PET-OMAD-S (machine-learned potential) predicts that the (112̄0) surface plane of ordered Ga₀.₄Al₀.₆P (space group R3m, no. 160) (7.7-Å-thick slab) has an E_surf of 0.96 J m⁻².
HSE03 gives the (1 0 0) surface plane of TaMnPt₂ (space group I4/mmm, no. 139) (7.7-Å-thick slab) (remark: doubtful: it includes the strain energy of another functional's geometry) an E_surf of 2.14 J m⁻².
HISS predicts that the (1 0 0) surface plane of TaRuRhGa (space group I4̄m2, no. 119) (8.2-Å-thick slab) (remark: doubtful: it includes the strain energy of another functional's geometry) has an E_surf of 2.89 J m⁻².
PBEsol+D3 gives the (010) surface of K5H3F2 (space group C2/m) (7.7 Å film) an E_surf of 0.49 J m⁻².